Calculations on the reaction [C2F3O2]* + Ru(EtCp)2 → EtCp* + [C2F3O2]Ru(EtCp) (Ru(EtCp)2 = bis(ethylcyclopentadienyl)ruthenium) at a full inhibitor layer of CF3COOH (bound by CF3COOH + OH* → C2O2F3* + H2O; 3.4 per nm²) on amorphous SiO$_2$ film surface with an areal OH density of 4.1/nm² (A = 1.45 nm² per cell) with rev-vdW-DF2//r2SCAN+rVV10 (remark: not checked against measurements; from a constrained structure, not a true saddle; one patch of a glass that a learned potential made; the slab has a lower form) yield a transition-state energy referenced to the reactants at infinite separation of 2.66 eV.